Computed values

Mo(110) with one threefold-site O atom per two top-layer Mo atoms (2×1 periodicity), surface O atom (bonded to 3 Mo, and to Hf of the adsorbate; 0.2 Å above the adsorbate-free surface's top heavy atom; one of 2 alike) beside reacted HfCp2Me2 (split into C11H13Hf (on O) and CH3 (on Mo)), adsorbate coverage of 0.89 per nm² by r2SCAN on r2SCAN+rVV10 geometries (remark: other products may be lower) -> Bader charge of O (ground state) -1.21 e, Bader charge of O (with the core hole, counting its charge) -0.81 e, range of the initial-state O 1s shifts over the like atoms (highest less lowest) 0.07 eV
wurtzite InN (P6<sub>3</sub>mc, No. 186), H in an interstitial position, +1 charge state, excluding phonon scattering by free carriers, isotropic average by PBEsol (partly with r2SCAN force constants) + T-matrix and Boltzmann transport (remark: the same calculation in r2SCAN missed its lab check on dopants that give free carriers; the defect's scattering is probably a little low; from a small supercell, whose images affect the defect strongly; the host's gap nearly or wholly closes in this functional; rough, as an atom is too loosely held to be harmonic) -> threshold defect concentration (lowering the lattice thermal conductivity at 300 K by 10%) 8.9e+18 cm⁻³, threshold defect concentration (lowering the lattice thermal conductivity at 300 K by 50%) 1.2e+20 cm⁻³
reaction Ni(dmap)2* → Ni(dmap)* + dmap* on Al/Ni-terminated NiAl(110), dmap: 1-dimethylamino-2-propoxide by harmonic transition-state theory on optB88-vdW//rev-vdW-DF2 (remark: the same calculation in rev-vdW-DF2 missed its lab check on barriers; the barrier may be far too high, as the path may not begin at the reactant's lowest pose; DFT didn't follow the whole path) -> log10 of the forward rate constant in s⁻¹ (200 °C) 3.9, log10 of the forward rate constant in s⁻¹ (300 °C) 5.3, log10 of the forward rate constant in s⁻¹ (400 °C) 6.3, log10 of the backward rate constant in s⁻¹ (300 °C, per site at unit coverages) -6.0, log10 of the reaction probability per collision from the gas (300 °C) 0.0
gaseous Ga(NCO), name: (isocyanato)gallium by ωB97X-D3(BJ) -> Hirshfeld charge on the Ga atom 0.37 e, Hirshfeld charge on the isocyanato ligand -0.37 e
single Bi atom on S-deficient freestanding monolayer 1T-SnS<sub>2</sub>, one S atom removed from the top surface, at the site where it settles coming from above by r2SCAN+rVV10 -> Bader charge of Bi 0.14 e, Hirshfeld moment of Bi 0.54 μB, net spin moment 1 μB, shortest Bi-Sn distance 2.92 Å
Rh(111) bearing 4.0 terrace Cl per nm², etch step *RhCl2 + *Cl → RhCl3(g) (the Rh is an adatom, and takes Cl from the terrace), lateral cell area of 0.99 nm² by r2SCAN+rVV10 (remark: not checked against measurements; r2SCAN+rVV10's magnetism here may be an artefact) -> reaction energy (to the adsorbed products, before desorption) 0.26 eV
isolated system of one neutral arsenic atom and one neutral hafnium atom, spin-polarized (unrestricted), lowest state found by scalar-relativistic r2SCAN -> expectation value of S² (1.4 Å apart) 1.43, expectation value of S² (1.5 Å apart) 1.40, expectation value of S² (1.6 Å apart) 1.14, expectation value of S² (1.8 Å apart) 0.76, expectation value of S² (2 Å apart) 0.76, expectation value of S² (2.2 Å apart) 0.76
the gas-phase reaction SiF4(NCMe) → SiF4 + MeCN, NCMe: acetonitrile by CCSD(T)//PBE0-D3(BJ) (remark: not checked against measurements; a ligand is only loosely held) -> bond dissociation enthalpy at 298 K 10.5 kJ/mol